compound  system  method  remark  shortest axis of the pseudocubic unit cell [angstrom]  intermediate pseudocubic lattice parameter [angstrom]  largest pseudocubic lattice parameter [angstrom]
Er-doped antipolar orthorhombic Pbca ZrO₂ with 6.25% Er on the cation sites and 1.56% charge-compensating O vacancies on the O sites  epitaxially strained to the (111) plane of the polar phase at +2% biaxial strain, in its own lowest-energy orientation, single Zr₃₀Er₂O₆₃ SQS  DFT-r2SCAN  not checked against measurements  5.112  5.165  5.317
antipolar orthorhombic (Pbca) Hf0.5Zr0.5O2 with Y on 6.25% of the cation sites and H on 3.12% of the anion sites  stress-free, one quasi-random Hf15Zr15Y2O62H2 cell  DFT-PBEsol  not checked against measurements  5.020  5.078  5.241